Calculated properties

* AlGdO6Te (space group P312), temperature: 300: Boltzmann equation in PET-OMat, on a structure that the potential relaxed and DFT didn't coherence (tunnelling) conductivity normalised to total κ_L at 300 K (BTE, MLIP force constants) 2.03 %, relative contribution of four-phonon processes to the scattering of heat-carrying modes at 300 K, from the Boltzmann transport equation with a machine-learned potential 3.8 %, MFP below which phonons contribute 50% of κ_lat at 300 K (ML potential, BTE) 35.8 nm, κ_L along a at 300 K (MLIP, BTE) 8.62 W/(m·K), lattice thermal conductivity κ_b at 300 K from BTE calculations with an ML potential 8.62 W/(m·K), lattice thermal conductivity along the c axis at 300 K (BTE, MLIP) 7.08 W/(m·K)
* Al4P4SZn (space group R3m), temperature: 300, grain: 20: Boltzmann equation in PET-MAD, on a structure that the potential relaxed and DFT didn't coherence (tunnelling) conductivity normalised to total κ_L at 300 K (BTE, MLIP force constants) 0.45 %, relative contribution of four-phonon processes to the scattering of heat-carrying modes at 300 K, from the Boltzmann transport equation with a machine-learned potential 9.6 %, MFP below which phonons contribute 50% of κ_lat at 300 K (ML potential, BTE) 101.3 nm, κ_L along a at 300 K (MLIP, BTE) 34.87 W/(m·K), lattice thermal conductivity κ_b at 300 K from BTE calculations with an ML potential 34.87 W/(m·K), lattice thermal conductivity along the c axis at 300 K (BTE, MLIP) 14.49 W/(m·K)
* Ag3GeSi4P7 (space group R3m), temperature: 300: Boltzmann equation in PET-MAD, on a structure that the potential relaxed and DFT didn't coherence (tunnelling) conductivity normalised to total κ_L at 300 K (BTE, MLIP force constants) 8.00 %, relative contribution of four-phonon processes to the scattering of heat-carrying modes at 300 K, from the Boltzmann transport equation with a machine-learned potential 8.5 %, MFP below which phonons contribute 50% of κ_lat at 300 K (ML potential, BTE) 21.1 nm, κ_L along a at 300 K (MLIP, BTE) 2.63 W/(m·K), lattice thermal conductivity κ_b at 300 K from BTE calculations with an ML potential 2.63 W/(m·K), lattice thermal conductivity along the c axis at 300 K (BTE, MLIP) 2.89 W/(m·K)
* lanthanum cuprate (space group I4/mmm), temperature: 300: Boltzmann equation in PET-MAD, on a structure that the potential relaxed and DFT didn't coherence (tunnelling) conductivity normalised to total κ_L at 300 K (BTE, MLIP force constants) 7.74 %, relative contribution of four-phonon processes to the scattering of heat-carrying modes at 300 K, from the Boltzmann transport equation with a machine-learned potential 8.1 %, MFP below which phonons contribute 50% of κ_lat at 300 K (ML potential, BTE) 6.4 nm, κ_L along a at 300 K (MLIP, BTE) 5.61 W/(m·K), lattice thermal conductivity κ_b at 300 K from BTE calculations with an ML potential 5.61 W/(m·K), lattice thermal conductivity along the c axis at 300 K (BTE, MLIP) 2.53 W/(m·K)
* I2Pd2Se (space group P4_12_12), temperature: 300: Boltzmann equation in PET-MAD, on a structure that the potential relaxed and DFT didn't coherence (tunnelling) conductivity normalised to total κ_L at 300 K (BTE, MLIP force constants) 25.05 %, relative contribution of four-phonon processes to the scattering of heat-carrying modes at 300 K, from the Boltzmann transport equation with a machine-learned potential 19.3 %, MFP below which phonons contribute 50% of κ_lat at 300 K (ML potential, BTE) 2.9 nm, κ_L along a at 300 K (MLIP, BTE) 0.52 W/(m·K), lattice thermal conductivity κ_b at 300 K from BTE calculations with an ML potential 0.52 W/(m·K), lattice thermal conductivity along the c axis at 300 K (BTE, MLIP) 0.43 W/(m·K)
* Be2SSe (space group P-4m2), temperature: 300: Boltzmann equation in PET-MAD, on a structure that the potential relaxed and DFT didn't coherence (tunnelling) conductivity normalised to total κ_L at 300 K (BTE, MLIP force constants) 0.09 %, relative contribution of four-phonon processes to the scattering of heat-carrying modes at 300 K, from the Boltzmann transport equation with a machine-learned potential 4.8 %, MFP below which phonons contribute 50% of κ_lat at 300 K (ML potential, BTE) 217.8 nm, κ_L along a at 300 K (MLIP, BTE) 92.14 W/(m·K), lattice thermal conductivity κ_b at 300 K from BTE calculations with an ML potential 92.14 W/(m·K), lattice thermal conductivity along the c axis at 300 K (BTE, MLIP) 70.26 W/(m·K)
* lanthanum tungsten oxide (La6WO12) (space group R-3), temperature: 300: Boltzmann equation in PET-MAD, on a structure that the potential relaxed and DFT didn't coherence (tunnelling) conductivity normalised to total κ_L at 300 K (BTE, MLIP force constants) 16.00 %, relative contribution of four-phonon processes to the scattering of heat-carrying modes at 300 K, from the Boltzmann transport equation with a machine-learned potential 4.0 %, MFP below which phonons contribute 50% of κ_lat at 300 K (ML potential, BTE) 24.3 nm, κ_L along a at 300 K (MLIP, BTE) 2.67 W/(m·K), lattice thermal conductivity κ_b at 300 K from BTE calculations with an ML potential 2.67 W/(m·K), lattice thermal conductivity along the c axis at 300 K (BTE, MLIP) 3.37 W/(m·K)
* Cr3CsNi2O12Rb (space group P2_13), temperature: 300: Boltzmann equation in PET-OMat, on a structure that the potential relaxed and DFT didn't coherence (tunnelling) conductivity normalised to total κ_L at 300 K (BTE, MLIP force constants) 67.43 %, relative contribution of four-phonon processes to the scattering of heat-carrying modes at 300 K, from the Boltzmann transport equation with a machine-learned potential 23.1 %, MFP below which phonons contribute 50% of κ_lat at 300 K (ML potential, BTE) 13.5 nm, κ_L along a at 300 K (MLIP, BTE) 0.76 W/(m·K), lattice thermal conductivity κ_b at 300 K from BTE calculations with an ML potential 0.76 W/(m·K), lattice thermal conductivity along the c axis at 300 K (BTE, MLIP) 0.76 W/(m·K)
* zinc palladium vanadium oxide (Zn2PdV2O8) (space group P-1), temperature: 300: Boltzmann equation in PET-MAD, on a structure that the potential relaxed and DFT didn't coherence (tunnelling) conductivity normalised to total κ_L at 300 K (BTE, MLIP force constants) 4.89 %, relative contribution of four-phonon processes to the scattering of heat-carrying modes at 300 K, from the Boltzmann transport equation with a machine-learned potential 7.8 %, MFP below which phonons contribute 50% of κ_lat at 300 K (ML potential, BTE) 37.5 nm, κ_L along a at 300 K (MLIP, BTE) 7.07 W/(m·K), lattice thermal conductivity κ_b at 300 K from BTE calculations with an ML potential 5.66 W/(m·K), lattice thermal conductivity along the c axis at 300 K (BTE, MLIP) 4.60 W/(m·K)
* As2MgSeSnZn (space group Imm2), temperature: 300: Boltzmann equation in PET-MAD, on a structure that the potential relaxed and DFT didn't coherence (tunnelling) conductivity normalised to total κ_L at 300 K (BTE, MLIP force constants) 0.39 %, relative contribution of four-phonon processes to the scattering of heat-carrying modes at 300 K, from the Boltzmann transport equation with a machine-learned potential 11.4 %, MFP below which phonons contribute 50% of κ_lat at 300 K (ML potential, BTE) 186.6 nm, κ_L along a at 300 K (MLIP, BTE) 15.69 W/(m·K), lattice thermal conductivity κ_b at 300 K from BTE calculations with an ML potential 19.01 W/(m·K), lattice thermal conductivity along the c axis at 300 K (BTE, MLIP) 9.97 W/(m·K)
* calcium scandium sulfide (CaSc2S4) (space group P2/m), temperature: 300, grain: 20: Boltzmann equation in PET-MAD, on a structure that the potential relaxed and DFT didn't coherence (tunnelling) conductivity normalised to total κ_L at 300 K (BTE, MLIP force constants) 2.67 %, relative contribution of four-phonon processes to the scattering of heat-carrying modes at 300 K, from the Boltzmann transport equation with a machine-learned potential 5.6 %, MFP below which phonons contribute 50% of κ_lat at 300 K (ML potential, BTE) 19.1 nm, κ_L along a at 300 K (MLIP, BTE) 7.30 W/(m·K), lattice thermal conductivity κ_b at 300 K from BTE calculations with an ML potential 8.63 W/(m·K), lattice thermal conductivity along the c axis at 300 K (BTE, MLIP) 4.81 W/(m·K)
* SrAg4P12 (space group P21/c), temperature: 300: Boltzmann equation in PET-MAD, on a structure that the potential relaxed and DFT didn't coherence (tunnelling) conductivity normalised to total κ_L at 300 K (BTE, MLIP force constants) 37.52 %, relative contribution of four-phonon processes to the scattering of heat-carrying modes at 300 K, from the Boltzmann transport equation with a machine-learned potential 14.2 %, MFP below which phonons contribute 50% of κ_lat at 300 K (ML potential, BTE) 2.1 nm, κ_L along a at 300 K (MLIP, BTE) 0.36 W/(m·K), lattice thermal conductivity κ_b at 300 K from BTE calculations with an ML potential 0.57 W/(m·K), lattice thermal conductivity along the c axis at 300 K (BTE, MLIP) 0.69 W/(m·K)
* rhenium iron aluminum silicide (Re2Fe2Al2Si5) (space group P-4c2), temperature: 300: Boltzmann equation in PET-MAD, on a structure that the potential relaxed and DFT didn't coherence (tunnelling) conductivity normalised to total κ_L at 300 K (BTE, MLIP force constants) 8.00 %, relative contribution of four-phonon processes to the scattering of heat-carrying modes at 300 K, from the Boltzmann transport equation with a machine-learned potential 3.0 %, MFP below which phonons contribute 50% of κ_lat at 300 K (ML potential, BTE) 50.8 nm, κ_L along a at 300 K (MLIP, BTE) 6.62 W/(m·K), lattice thermal conductivity κ_b at 300 K from BTE calculations with an ML potential 6.62 W/(m·K), lattice thermal conductivity along the c axis at 300 K (BTE, MLIP) 4.62 W/(m·K)
* HNa3Te (space group Pm-3m), temperature: 300: Boltzmann equation in PET-MAD, on a structure that the potential relaxed and DFT didn't coherence (tunnelling) conductivity normalised to total κ_L at 300 K (BTE, MLIP force constants) 14.00 %, relative contribution of four-phonon processes to the scattering of heat-carrying modes at 300 K, from the Boltzmann transport equation with a machine-learned potential 17.0 %, MFP below which phonons contribute 50% of κ_lat at 300 K (ML potential, BTE) 4.3 nm, κ_L along a at 300 K (MLIP, BTE) 1.33 W/(m·K), lattice thermal conductivity κ_b at 300 K from BTE calculations with an ML potential 1.33 W/(m·K), lattice thermal conductivity along the c axis at 300 K (BTE, MLIP) 1.33 W/(m·K)
* magnesium beryllium palladium telluride (MgBe5Pd2Te8) (space group P-4m2), temperature: 300: Boltzmann equation in PET-MAD, on a structure that the potential relaxed and DFT didn't coherence (tunnelling) conductivity normalised to total κ_L at 300 K (BTE, MLIP force constants) 1.20 %, relative contribution of four-phonon processes to the scattering of heat-carrying modes at 300 K, from the Boltzmann transport equation with a machine-learned potential 8.2 %, MFP below which phonons contribute 50% of κ_lat at 300 K (ML potential, BTE) 48.3 nm, κ_L along a at 300 K (MLIP, BTE) 13.58 W/(m·K), lattice thermal conductivity κ_b at 300 K from BTE calculations with an ML potential 13.58 W/(m·K), lattice thermal conductivity along the c axis at 300 K (BTE, MLIP) 2.84 W/(m·K)
* B4NbO16Ta3 (space group P-4m2), temperature: 300, grain: 20: Boltzmann equation in PET-MAD, on a structure that the potential relaxed and DFT didn't coherence (tunnelling) conductivity normalised to total κ_L at 300 K (BTE, MLIP force constants) 1.50 %, relative contribution of four-phonon processes to the scattering of heat-carrying modes at 300 K, from the Boltzmann transport equation with a machine-learned potential 2.7 %, MFP below which phonons contribute 50% of κ_lat at 300 K (ML potential, BTE) 127.8 nm, κ_L along a at 300 K (MLIP, BTE) 30.50 W/(m·K), lattice thermal conductivity κ_b at 300 K from BTE calculations with an ML potential 30.50 W/(m·K), lattice thermal conductivity along the c axis at 300 K (BTE, MLIP) 35.01 W/(m·K)
* Hg3TeO6 (space group R-3), temperature: 300: Boltzmann equation in PET-MAD, on a structure that the potential relaxed and DFT didn't coherence (tunnelling) conductivity normalised to total κ_L at 300 K (BTE, MLIP force constants) 10.68 %, relative contribution of four-phonon processes to the scattering of heat-carrying modes at 300 K, from the Boltzmann transport equation with a machine-learned potential 15.0 %, MFP below which phonons contribute 50% of κ_lat at 300 K (ML potential, BTE) 26.9 nm, κ_L along a at 300 K (MLIP, BTE) 1.93 W/(m·K), lattice thermal conductivity κ_b at 300 K from BTE calculations with an ML potential 1.93 W/(m·K), lattice thermal conductivity along the c axis at 300 K (BTE, MLIP) 0.98 W/(m·K)
* magnesium metastannate (space group R-3), temperature: 300: Boltzmann equation in PET-MAD, on a structure that the potential relaxed and DFT didn't coherence (tunnelling) conductivity normalised to total κ_L at 300 K (BTE, MLIP force constants) 2.20 %, relative contribution of four-phonon processes to the scattering of heat-carrying modes at 300 K, from the Boltzmann transport equation with a machine-learned potential 3.0 %, MFP below which phonons contribute 50% of κ_lat at 300 K (ML potential, BTE) 76.9 nm, κ_L along a at 300 K (MLIP, BTE) 14.16 W/(m·K), lattice thermal conductivity κ_b at 300 K from BTE calculations with an ML potential 14.16 W/(m·K), lattice thermal conductivity along the c axis at 300 K (BTE, MLIP) 13.50 W/(m·K) [lab value: MgSnO3 (phase not stated): thermal conductivity 0.0808 W/(cm K) (321.7 K, bulk density 5.18 g/cm3, water absorption 0.26%)]
* cesium copper oxide (CsCuO) (space group I4/mmm), temperature: 300: Boltzmann equation in PET-MAD, on a structure that the potential relaxed and DFT didn't coherence (tunnelling) conductivity normalised to total κ_L at 300 K (BTE, MLIP force constants) 12.05 %, relative contribution of four-phonon processes to the scattering of heat-carrying modes at 300 K, from the Boltzmann transport equation with a machine-learned potential 10.6 %, MFP below which phonons contribute 50% of κ_lat at 300 K (ML potential, BTE) 14.1 nm, κ_L along a at 300 K (MLIP, BTE) 1.09 W/(m·K), lattice thermal conductivity κ_b at 300 K from BTE calculations with an ML potential 1.09 W/(m·K), lattice thermal conductivity along the c axis at 300 K (BTE, MLIP) 1.41 W/(m·K)
* half-Heusler lithium zinc arsenide (space group F-43m), temperature: 300: Boltzmann equation in PET-MAD, on a structure that the potential relaxed and DFT didn't coherence (tunnelling) conductivity normalised to total κ_L at 300 K (BTE, MLIP force constants) 1.02 %, relative contribution of four-phonon processes to the scattering of heat-carrying modes at 300 K, from the Boltzmann transport equation with a machine-learned potential 8.7 %, MFP below which phonons contribute 50% of κ_lat at 300 K (ML potential, BTE) 30.1 nm, κ_L along a at 300 K (MLIP, BTE) 6.48 W/(m·K), lattice thermal conductivity κ_b at 300 K from BTE calculations with an ML potential 6.48 W/(m·K), lattice thermal conductivity along the c axis at 300 K (BTE, MLIP) 6.48 W/(m·K)
* calcium metavanadate (space group C2/m), temperature: 300: Boltzmann equation in PET-MAD, on a structure that the potential relaxed and DFT didn't coherence (tunnelling) conductivity normalised to total κ_L at 300 K (BTE, MLIP force constants) 14.30 %, relative contribution of four-phonon processes to the scattering of heat-carrying modes at 300 K, from the Boltzmann transport equation with a machine-learned potential 22.5 %, MFP below which phonons contribute 50% of κ_lat at 300 K (ML potential, BTE) 3.0 nm, κ_L along a at 300 K (MLIP, BTE) 1.63 W/(m·K), lattice thermal conductivity κ_b at 300 K from BTE calculations with an ML potential 5.13 W/(m·K), lattice thermal conductivity along the c axis at 300 K (BTE, MLIP) 2.55 W/(m·K)
* scandium indium oxide (Sc3InO6) (space group R3), temperature: 300: Boltzmann equation in PET-MAD, on a structure that the potential relaxed and DFT didn't coherence (tunnelling) conductivity normalised to total κ_L at 300 K (BTE, MLIP force constants) 4.16 %, relative contribution of four-phonon processes to the scattering of heat-carrying modes at 300 K, from the Boltzmann transport equation with a machine-learned potential 3.1 %, MFP below which phonons contribute 50% of κ_lat at 300 K (ML potential, BTE) 62.3 nm, κ_L along a at 300 K (MLIP, BTE) 9.91 W/(m·K), lattice thermal conductivity κ_b at 300 K from BTE calculations with an ML potential 9.91 W/(m·K), lattice thermal conductivity along the c axis at 300 K (BTE, MLIP) 10.36 W/(m·K)
* C8CaSi8 (space group P-3m1), temperature: 300: Boltzmann equation in PET-MAD, on a structure that the potential relaxed and DFT didn't coherence (tunnelling) conductivity normalised to total κ_L at 300 K (BTE, MLIP force constants) 0.37 %, relative contribution of four-phonon processes to the scattering of heat-carrying modes at 300 K, from the Boltzmann transport equation with a machine-learned potential 1.8 %, MFP below which phonons contribute 50% of κ_lat at 300 K (ML potential, BTE) 102.5 nm, κ_L along a at 300 K (MLIP, BTE) 130.44 W/(m·K), lattice thermal conductivity κ_b at 300 K from BTE calculations with an ML potential 130.44 W/(m·K), lattice thermal conductivity along the c axis at 300 K (BTE, MLIP) 50.67 W/(m·K)
* barium cadmium phosphide (BaCd2P2) (space group P-3m1), temperature: 300: Boltzmann equation in PET-MAD, on a structure that the potential relaxed and DFT didn't coherence (tunnelling) conductivity normalised to total κ_L at 300 K (BTE, MLIP force constants) 1.12 %, relative contribution of four-phonon processes to the scattering of heat-carrying modes at 300 K, from the Boltzmann transport equation with a machine-learned potential 22.1 %, MFP below which phonons contribute 50% of κ_lat at 300 K (ML potential, BTE) 41.4 nm, κ_L along a at 300 K (MLIP, BTE) 5.98 W/(m·K), lattice thermal conductivity κ_b at 300 K from BTE calculations with an ML potential 5.98 W/(m·K), lattice thermal conductivity along the c axis at 300 K (BTE, MLIP) 4.90 W/(m·K)
* Y2PoO2 (space group I4/mmm), temperature: 300: Boltzmann equation in PET-MAD, on a structure that the potential relaxed and DFT didn't coherence (tunnelling) conductivity normalised to total κ_L at 300 K (BTE, MLIP force constants) 1.20 %, relative contribution of four-phonon processes to the scattering of heat-carrying modes at 300 K, from the Boltzmann transport equation with a machine-learned potential 9.2 %, MFP below which phonons contribute 50% of κ_lat at 300 K (ML potential, BTE) 21.7 nm, κ_L along a at 300 K (MLIP, BTE) 13.91 W/(m·K), lattice thermal conductivity κ_b at 300 K from BTE calculations with an ML potential 13.91 W/(m·K), lattice thermal conductivity along the c axis at 300 K (BTE, MLIP) 4.88 W/(m·K)
* magnesium metavanadate (space group C2/m), temperature: 300: Boltzmann equation in PET-MAD, on a structure that the potential relaxed and DFT didn't coherence (tunnelling) conductivity normalised to total κ_L at 300 K (BTE, MLIP force constants) 12.44 %, relative contribution of four-phonon processes to the scattering of heat-carrying modes at 300 K, from the Boltzmann transport equation with a machine-learned potential 9.4 %, MFP below which phonons contribute 50% of κ_lat at 300 K (ML potential, BTE) 5.1 nm, κ_L along a at 300 K (MLIP, BTE) 4.11 W/(m·K), lattice thermal conductivity κ_b at 300 K from BTE calculations with an ML potential 6.14 W/(m·K), lattice thermal conductivity along the c axis at 300 K (BTE, MLIP) 3.77 W/(m·K)
* LuAP (space group Pnma), temperature: 300: Boltzmann equation in PET-MAD, on a structure that the potential relaxed and DFT didn't coherence (tunnelling) conductivity normalised to total κ_L at 300 K (BTE, MLIP force constants) 5.52 %, relative contribution of four-phonon processes to the scattering of heat-carrying modes at 300 K, from the Boltzmann transport equation with a machine-learned potential 4.0 %, MFP below which phonons contribute 50% of κ_lat at 300 K (ML potential, BTE) 70.1 nm, κ_L along a at 300 K (MLIP, BTE) 9.30 W/(m·K), lattice thermal conductivity κ_b at 300 K from BTE calculations with an ML potential 10.38 W/(m·K), lattice thermal conductivity along the c axis at 300 K (BTE, MLIP) 11.33 W/(m·K) [lab value: thermal conductivity 11 W/(m K) (perovskite, 298 K, undoped, average of literature values), thermal conductivity 11 W/(m K) (perovskite, single crystal, undoped, approximate literature average)]
* scandium(III) oxide (space group C2/m), temperature: 300: Boltzmann equation in PET-MAD, on a structure that the potential relaxed and DFT didn't coherence (tunnelling) conductivity normalised to total κ_L at 300 K (BTE, MLIP force constants) 6.33 %, relative contribution of four-phonon processes to the scattering of heat-carrying modes at 300 K, from the Boltzmann transport equation with a machine-learned potential 6.7 %, MFP below which phonons contribute 50% of κ_lat at 300 K (ML potential, BTE) 17.5 nm, κ_L along a at 300 K (MLIP, BTE) 8.10 W/(m·K), lattice thermal conductivity κ_b at 300 K from BTE calculations with an ML potential 10.79 W/(m·K), lattice thermal conductivity along the c axis at 300 K (BTE, MLIP) 6.94 W/(m·K) [lab value: Sc2O3 (Ia-3): thermal conductivity 16.5 W/(m K) (single crystal), thermal conductivity 16.5 W/(m K) (undoped)]
* KNaLiP7 (space group P212121), temperature: 300: Boltzmann equation in PET-MAD, on a structure that the potential relaxed and DFT didn't coherence (tunnelling) conductivity normalised to total κ_L at 300 K (BTE, MLIP force constants) 47.00 %, relative contribution of four-phonon processes to the scattering of heat-carrying modes at 300 K, from the Boltzmann transport equation with a machine-learned potential 16.0 %, MFP below which phonons contribute 50% of κ_lat at 300 K (ML potential, BTE) 5.4 nm, κ_L along a at 300 K (MLIP, BTE) 0.27 W/(m·K), lattice thermal conductivity κ_b at 300 K from BTE calculations with an ML potential 0.44 W/(m·K), lattice thermal conductivity along the c axis at 300 K (BTE, MLIP) 0.40 W/(m·K)
* Cs3MnO3 (space group P-1), temperature: 300: Boltzmann equation in PET-OMat, on a structure that the potential relaxed and DFT didn't coherence (tunnelling) conductivity normalised to total κ_L at 300 K (BTE, MLIP force constants) 35.00 %, relative contribution of four-phonon processes to the scattering of heat-carrying modes at 300 K, from the Boltzmann transport equation with a machine-learned potential 16.0 %, MFP below which phonons contribute 50% of κ_lat at 300 K (ML potential, BTE) 3.5 nm, κ_L along a at 300 K (MLIP, BTE) 0.63 W/(m·K), lattice thermal conductivity κ_b at 300 K from BTE calculations with an ML potential 0.51 W/(m·K), lattice thermal conductivity along the c axis at 300 K (BTE, MLIP) 0.53 W/(m·K)
* magnesium tungsten oxide (Mg3WO6) (space group R3), temperature: 300: Boltzmann equation in PET-MAD, on a structure that the potential relaxed and DFT didn't coherence (tunnelling) conductivity normalised to total κ_L at 300 K (BTE, MLIP force constants) 5.91 %, relative contribution of four-phonon processes to the scattering of heat-carrying modes at 300 K, from the Boltzmann transport equation with a machine-learned potential 3.8 %, MFP below which phonons contribute 50% of κ_lat at 300 K (ML potential, BTE) 31.3 nm, κ_L along a at 300 K (MLIP, BTE) 6.61 W/(m·K), lattice thermal conductivity κ_b at 300 K from BTE calculations with an ML potential 6.61 W/(m·K), lattice thermal conductivity along the c axis at 300 K (BTE, MLIP) 6.10 W/(m·K)
* GaInO6Te (space group P4_2nm), temperature: 300: Boltzmann equation in PET-MAD, on a structure that the potential relaxed and DFT didn't coherence (tunnelling) conductivity normalised to total κ_L at 300 K (BTE, MLIP force constants) 2.95 %, relative contribution of four-phonon processes to the scattering of heat-carrying modes at 300 K, from the Boltzmann transport equation with a machine-learned potential 5.4 %, MFP below which phonons contribute 50% of κ_lat at 300 K (ML potential, BTE) 41.2 nm, κ_L along a at 300 K (MLIP, BTE) 13.01 W/(m·K), lattice thermal conductivity κ_b at 300 K from BTE calculations with an ML potential 13.01 W/(m·K), lattice thermal conductivity along the c axis at 300 K (BTE, MLIP) 12.94 W/(m·K)